DFT results

- ZrAu (space group P4/mmm), (110) surface, 10.7 Å film: DFT-PBEsol surface energy per unit area 1.6 J/m2
- monoclinic RhNbO4 (space group P2/c), (010) face, 5.7 Å thick: DFT-PBEsol surface energy per unit area 1.5 J/m2
- orthorhombic GdPd2Si (space group Pnma), (001) face, 8.3 Å thick: DFT-r2SCAN surface energy per unit area 1.5 J/m2
- hexagonal BaPt2In (space group P63/mmc), (10-10) face, 12.0 Å thick: DFT-HSE06 (remark: doubtful: it includes the strain energy of another functional's geometry) surface energy per unit area 1.2 J/m2
- KNa2 (space group P63/mmc), (10-10) surface, 19.0 Å film: DFT-r2SCAN surface energy per unit area 0.2 J/m2
- monoclinic NbWPd2Si2 (space group P21/m), (010) face, 5.5 Å thick: SevenNet-0 (machine-learned potential) surface energy per unit area 1.6 J/m2
- cubic TaFe (space group Pm-3m), (110) face, 10.7 Å thick: HISS (remark: doubtful: it includes the strain energy of another functional's geometry) surface energy per unit area 2.8 J/m2
- hexagonal MgCdZnSe3 (space group P63mc), (10-10) face, 10.8 Å thick: GAM (remark: doubtful: it includes the strain energy of another functional's geometry) surface energy per unit area 0.3 J/m2
- monoclinic PtNi6Zn2 (space group C2/m), (100) face, 7.6 Å thick: vdW-DF (remark: doubtful: it includes the strain energy of another functional's geometry) surface energy per unit area 2.0 J/m2
- LaNiBN (space group P4/nmm), (100) surface, 7.4 Å film: DFT-PBEsol surface energy per unit area 1.7 J/m2
- tetragonal YAu2 (space group I4/mmm), (001) face, 4.5 Å thick: r²SCAN+SOC (remark: doubtful: it includes the strain energy of another functional's geometry) surface energy per unit area 1.2 J/m2
- ScAuAgGa (space group F-43m), (110) surface, 6.9 Å film: DFT-HSE06 (remark: doubtful: it includes the strain energy of another functional's geometry) surface energy per unit area 1.1 J/m2
- monoclinic Ta2SnO6 (space group C2/m), (010) face, 7.7 Å thick: DFT-r2SCAN surface energy per unit area 0.6 J/m2
- perovskite NaOsO3, (001) face, 10.6 Å thick: TM (remark: doubtful: it includes the strain energy of another functional's geometry) surface energy per unit area 1.3 J/m2
- monoclinic Co2Pt2NiAl (space group C2/m), (010) face, 5.5 Å thick: r²SCAN+rVV10 (remark: doubtful: it includes the strain energy of another functional's geometry) surface energy per unit area 2.3 J/m2
- tetragonal Pt4Cu3Sn (space group I4/mmm), (100) face, 4.0 Å thick: DFT-HSE06 (remark: doubtful: it includes the strain energy of another functional's geometry) surface energy per unit area 1.7 J/m2
- tetragonal Ta4FeCo (space group I422), (100) face, 12.1 Å thick: EAM (force field) surface energy per unit area 2.5 J/m2
- NaBeP (space group P-6m2), (11-20) surface, 3.7 Å film: DFT-PBEsol surface energy per unit area 0.9 J/m2
- hexagonal Ca3AuIn3Ge2 (space group P-62m), (10-10) face, 12.7 Å thick: DFT-PBEsol surface energy per unit area 0.9 J/m2
- tetragonal Mg2Y3Sc (space group P4/mmm), (101) face, 3.5 Å thick: r²SCAN+SOC (remark: doubtful: it includes the strain energy of another functional's geometry) surface energy per unit area 1.2 J/m2
- ScAgSe2 (space group P212121), (001) surface, 13.1 Å film: DFT-HSE06 surface energy per unit area 0.4 J/m2
- trigonal PtCu2 (space group P-3m1), (10-10) face, 9.2 Å thick: DFT-PBEsol surface energy per unit area 2.0 J/m2
- orthorhombic ordered HgSe0.5Te0.5 (space group Pmn21), (110) face, 4.0 Å thick: optB88-vdW (remark: doubtful: it includes the strain energy of another functional's geometry) surface energy per unit area 0.5 J/m2
- monoclinic Na2TiO3 (space group C2/c), (001) face, 10.0 Å thick: DFT-PBEsol surface energy per unit area 0.9 J/m2